DFT results

K2MnS6 (R-3) was studied in DFT-r2SCAN, where its formation energy equals -0.78 eV/atom.
monoclinic K$_{3}$Fe$_{5}$O$_{10}$ (Cm, #8) was studied in r2SCAN+U, where its formation energy equals -1.62 eV/atom.
Within DFT-r2SCAN, BaZnH4 (P21/m) is found to have a formation energy of -0.42 eV/atom.
tetragonal LiRh$_{8}$ (I4/mmm, #139) was studied in DFT-r2SCAN, where its formation energy equals 0.01 eV/atom.
tetragonal Lu$_{2}$Ni$_{3}$P$_{4}$ (P-4m2, #115) was studied in DFT-r2SCAN, where its formation energy equals -1.08 eV/atom.
W2Fe3Si (P63/mmc) (no spin) was studied in DFT-r2SCAN, where its formation energy equals 0.09 eV/atom.
Within r2SCAN+U, triclinic CoMn$_{2}$F$_{6}$ (P-1, #2) is found to have a formation energy of -2.75 eV/atom.
Within DFT-r2SCAN, monoclinic CuFe$_{2}$S$_{3}$ (Cc, #9) is found to have a formation energy of -0.54 eV/atom.